crystal & symmetry & case & theory & calculated max. energy gap near E_F [eV] & calculated energy gap between occupied and unoccupied states [eV] & measured \\
\hline
AgTaO3 & R-3c & - & HSE06@PBE & 3.836 & 3.836 & - \\
Al7P3As4 & C2 & Ge atom occupying an Al lattice site (site 2 of 4), sublattice concentration 1/14 & vdW-DF2 & 1.440 & 0.000 & - \\
ordered Ga0.75Al0.25As & Amm2 & Si atom occupying an As lattice site (next to 1 Al and 3 Ga), 6.25% Si substitution & PBEsol & 0.293 & 0.000 & Ga0.75Al0.25As (alloy, F-43m): band gap 1.81 eV (film, 300 K, direct, reflectivity) \\
Ga7P4As3 & R3 & In atom occupying a Ga lattice site (site 1 of 3), sublattice concentration 1/14 & r2SCAN+D4 & 1.648 & 1.648 & - \\
chalcopyrite ZnGeP2 & I-42d & - & PBEsol & 1.079 & 1.079 & band gap 2.2 eV (chalcopyrite, 0 K, direct) \\
GeSiN2O & P21 & neutral O vacancy, 30-atom cell & HSE06@PBE & 4.981 & 4.981 & - \\
ordered In0.5Ga1.5O3 & Cm & Si atom occupying a Ga lattice site (site 1 of 3), 16.7% Si substitution & LDA & 1.445 & 0.000 & In0.5Ga1.5O3 (alloy): band gap 4.55 eV (film) \\
InGaAl2O6 & R3 & neutral Ga interstitial, 40-atom cell & PBE+D3(BJ) & 2.196 & 0.000 & - \\
Ta2O5 & Cmmm & - & TASK & 3.190 & 3.190 & Ta2O5 (phase not stated): band gap 3.9 eV \\
Ga2AlAs3 & Imm2 & neutral antisite Al on the Ga sublattice, 30-site supercell & PBEsol & 0.956 & 0.956 & - \\
GaAl5P3As3 & P3m1 & neutral antisite As on the P sublattice (site 3 of 3), 48-site supercell & HSE06@PBE & 1.984 & 1.984 & - \\
CdZn5Te6 & P1 & neutral Te-site vacancy (site 3 of 6), 24-site supercell & HSE06@PBE & 1.867 & 1.867 & - \\
Cs3NbO8 & I-42m & - & LDA & 2.736 & 2.736 & - \\
Al6P4AsSb & Cm & - & PBEsol & 0.957 & 0.957 & - \\
LaYO3 & P3m1 & - & PBE & 4.050 & 4.050 & - \\
ordered Hf0.5Ti0.5O2 & P2_1/m & neutral Hf-site vacancy, 24-site supercell & HSE06 & 3.945 & 3.945 & Hf0.5Ti0.5O2 (orthorhombic, Pbcn): optical gap 3.42 eV (film, annealed, indirect allowed transition, XPS Hf:Ti 0.38:0.62, optical absorption) \\